amorphous InGaZnO4 (cooled at 270 K/ps), Ga atom (neighbours O at 1.78, 1.84, 1.87 and 1.89 Å; nearest metal In at 2.81 Å), defect-free, quenched sample 1 by HSE06 ΔSCF on r²SCAN geometries (remark: not checked against measurements; a learned potential made the glass) → Ga 2p BE shift vs. mean Ga BE of the defect-free film 0.18 eV